According to BEEF-vdW, trigonal TaMoSe2Te2 [P3m1] (biaxial ε_∥ = -0.8%, (0001) plane) has a density of states within about 0.2 eV of the Fermi level of 0.500 states/eV per atom, an energy relative to the unstrained cell of 1.805 meV/atom and a mean in-plane stress, positive in tension of -1.275 GPa.

At the r2SCAN meta-GGA level, monoclinic MgV2O6 [C2/m] (biaxial ε_∥ = -0.8%, (001) plane) (remark: doubtful: this method may have relaxed the cell to another structure than the given one) shows a longest distance from O to its first shell of neighbours of 2.330 Å and a strain normal to the (001) plane of 0.866 %.